{"compound": "H-terminated Si(110) (one H per top Si atom) with 3.2 HF per nm² adsorbed", "system": "removal of one surface atom as SiF3(g), simulation cell with a 1.25 nm² cross-section parallel to the surface", "method": "rev-vdW-DF2//r²SCAN+rVV10", "remark": "not checked against measurements; a rebuilt layer, which a real surface needn't reach; an upper bound", "removal energy of the most easily removed site found, with surface species providing any ligands [eV]": 2.95}